DFT results

Task: estimate the r2SCAN+rVV10 shifted to the HSE06 gap result for tetragonal KTl$_{2}$VSe$_{4}$ [I$\bar{4}$2m].
Answer: zero-frequency electronic refractive index 2.78, high-frequency dielectric constant ε$_{∞}$ 7.72, refractive index n (λ = 589 nm) 3.36, birefringence Δn at long wavelengths 0.362, optical birefringence at 589 nm 0.705 and E$_{onset}$ (direct absorption, α = 1/μm) 2.22 eV